First-principles data

With r²SCAN, we obtain for SrPd3Si (Imma) an interband ε2 (0.5 eV) of 31, an interband ε2 (0.75 eV) of 22, an interband ε2 (1 eV) of 22, an interband ε2 (1.25 eV) of 17, an interband ε2 (1.5 eV) of 13 and an interband ε2 (2 eV) of 19. With r²SCAN, we obtain for Ti₅VZn₄ (P4/mmm) an electrons per atom (filled shells, Ti 3d) of 3.1, a band centre from the Fermi level (filled shells, Ti 3d) of -1.38 eV, an electrons per atom (filled shells, V 3d) of 3.9, a band centre from the Fermi level (filled shells, V 3d) of -1.71 eV, an electrons per atom (filled shells, Zn 3d) of 9.9 and a band centre from the Fermi level (filled shells, Zn 3d) of -7.27 eV. With r²SCAN, we obtain for GdRuC₂ (Cmcm) a colour CIELAB (L*) of 75, a colour CIELAB (a*) of -3, a colour CIELAB (b*) of 2 and a colour CIELAB (C*) of 3. With r²SCAN, we obtain for CaAu₄Zn₉ (I4/mcm) a states at the Fermi level of 0.33 per eV per atom.